Crystal, Symmetry, System, Method, Remark, Result
GeSi2C3, P3m1, "point defect Ga(Si) (3-fold site), site fraction 1/8", LDA, -, calculated widest band gap in the vicinity of the Fermi level 0.569 eV; calculated energy gap between occupied and unoccupied states 0.000 eV
Ga2O3, -, "(100)-cut slab, ~12 Å thick, outermost Ga replaced by In", PBE, -, VBM depth below vacuum 6.77 eV
Hg2MgS2Se (1 0 0), I-4m2, 8.4 Å thick, revPBE+D3(BJ), -, EA 4.48 eV
rutile SnO2, P42/mnm, "(100) surface, 7.2 Å film", MACE-MPA-0 (machine-learned potential), -, γ_surf 1.15 J/m2
hexagonal GaS, -, "atomically thin sheet, 3-layer-thick film", PBE+D3(BJ), -, hole effective mass (harmonic mean over directions) 4.881 m0
RbLuF4, R-3m, "point defect Ba(Rb), site fraction 1/4", PBEsol, -, unit-cell edge length a 3.928 Å; unit cell dimension c 21.85 Å; mean distance between the dopant and its 6 nearest neighbours 2.650 Å; per-atom volume change ΔV/V0 2.337 %
Cd2Hg3Se2Te3, Imm2, -, MACE-MPA-0 (machine-learned potential), -, "arithmetic mean of the Voigt and Reuss shear moduli 13.29 GPa; E_Hill 35.45 GPa; ν_VRH 0.334; longitudinal sound velocity vl (polycrystalline) 2.840 km s⁻¹; speed of sound (shear waves, polycrystal) 1.419 km s⁻¹; Debye temperature derived from elastic moduli 145.7 K"
NaLiCO3, C2/m, -, r2SCAN+D3(BJ), doubtful: it includes the strain energy of another functional's geometry, alloy formation enthalpy from the C2/m parent compounds Na2CO3 and Li2CO3 60.79 meV atom⁻¹
TaSi3C4, P3m1, "neutral Ta vacancy, 32-atom cell, from the pure elements", AM05, doubtful: it includes the strain energy of another functional's geometry, defect formation enthalpy ΔHf 3.48 eV
Pb2SnS2Se, Cm, -, PBE, without LO-TO splitting, highest Γ-point phonon frequency 224 cm-1
Ti2HfCN2, C2, -, PBEsol, doubtful: it relaxed to a cell whose proportions differ from the given one's by over 8%, average DOS within approximately ±0.4 eV of the Fermi level 0.343 states/eV per atom
AlTaO4, C2/m, "(001) surface, 12.4 Å film", WC, -, EA 3.08 eV